According to HSE06, Ti on Hf's site in HfSiO4 (space group I41/amd) (charge -2, spin 1, about Cs symmetry, nucleus: O with 1 Si at 1.59 Å, 1 Hf at 2.00 Å and 1 Ti at 2.71 Å, 2.71 Å from the atom with the most spin) has a principal component of A(¹⁷O) with the smallest absolute value of -13.8 MHz, a ¹⁷O A-tensor eigenvalue of intermediate magnitude of -13.9 MHz, a ¹⁷O HFC principal value Aii (greatest in magnitude) of -18.3 MHz and a core spin-polarisation contribution to A_iso(¹⁷O) of 0.67 MHz.

At the HSE06 level, Ca on Al's site next to Hf on Al's site in alpha-Al2O3 (space group R-3c) (charge -1, spin 1/2, about C3 symmetry, nucleus: O with 2 Al at 1.81 to 1.82 Å, 1 Hf at 2.13 Å and 1 Ca at 2.29 Å, 2.13 Å from the atom with the most spin, mean of 3 alike) shows a principal component of A(¹⁷O) with the smallest absolute value of -1.01 MHz, a ¹⁷O A-tensor eigenvalue of intermediate magnitude of -1.37 MHz, a ¹⁷O HFC principal value Aii (greatest in magnitude) of -9.79 MHz and a core spin-polarisation contribution to A_iso(¹⁷O) of 1.35 MHz.

At the HSE06 level, a defect pair of a substitutional Lu impurity at the Hf site and an O vacancy defect (Lu_Hf–Vac_O) in monoclinic HfO2 (charge 0, spin 1/2, on the O site with 3 Hf at a mean 2.08 Å, about C1 symmetry, nucleus: O with 3 Hf at 2.10 to 2.26 Å and 1 Lu at 2.27 Å, 4.48 Å from the atom with the most spin) shows a principal component of A(¹⁷O) with the smallest absolute value of -6.57 MHz, a ¹⁷O A-tensor eigenvalue of intermediate magnitude of -6.77 MHz, a ¹⁷O HFC principal value Aii (greatest in magnitude) of -17.8 MHz and a core spin-polarisation contribution to A_iso(¹⁷O) of 2.44 MHz.

At the HSE06 level, Mg on Si's site next to S on O's site in alpha-quartz SiO2 (space group P3221) (charge +1, spin 1/2, about C1 symmetry, nucleus: O with 1 S at 1.59 Å and 1 Si at 1.72 Å, 1.59 Å from the atom with the most spin) (remark: this charge is never the stable one) shows a principal component of A(¹⁷O) with the smallest absolute value of 7.08 MHz, a ¹⁷O A-tensor eigenvalue of intermediate magnitude of 8.10 MHz, a ¹⁷O HFC principal value Aii (greatest in magnitude) of -64.8 MHz and a core spin-polarisation contribution to A_iso(¹⁷O) of 19.5 MHz.

At the HSE06 level, Cl on O's site next to Zn on Ga's site in β-Ga2O3 (space group C2/m) (charge +1, spin 1/2, on the Ga site with 4 O at a mean 1.84 Å and the O site with 3 Ga at a mean 1.91 Å, about C1 symmetry, nucleus: O with 2 Ga at 1.90 to 2.01 Å and 1 Zn at 1.93 Å, with the most spin) shows a principal component of A(¹⁷O) with the smallest absolute value of 28.0 MHz, a ¹⁷O A-tensor eigenvalue of intermediate magnitude of 28.5 MHz, a ¹⁷O HFC principal value Aii (greatest in magnitude) of -275 MHz and a core spin-polarisation contribution to A_iso(¹⁷O) of 87.0 MHz.

According to HSE06, a substitutional W impurity at the Ti site (W_Ti) in rutile (TiO2) (charge 0, spin 1, about Cs symmetry, nucleus: O with 2 Ti at 1.96 to 2.02 Å and 1 W at 1.98 Å, 3.47 Å from the atom with the most spin, mean of 2 alike) has a principal component of A(¹⁷O) with the smallest absolute value of 4.20 MHz, a ¹⁷O A-tensor eigenvalue of intermediate magnitude of 4.29 MHz, a ¹⁷O HFC principal value Aii (greatest in magnitude) of -5.70 MHz and a core spin-polarisation contribution to A_iso(¹⁷O) of 1.33 MHz.

According to HSE06, a defect pair of a substitutional N impurity at the O site and a substitutional Sn impurity at the In site (N_O–Sn_In) in bixbyite In2O3 (charge +1, spin 1/2, on the In site with 6 O at a mean 2.18 Å, about C1 symmetry, nucleus: O with 4 In at 2.16 to 2.23 Å, 2.81 Å from the atom with the most spin) has a principal component of A(¹⁷O) with the smallest absolute value of -4.11 MHz, a ¹⁷O A-tensor eigenvalue of intermediate magnitude of -4.48 MHz, a ¹⁷O HFC principal value Aii (greatest in magnitude) of -28.4 MHz and a core spin-polarisation contribution to A_iso(¹⁷O) of 6.64 MHz.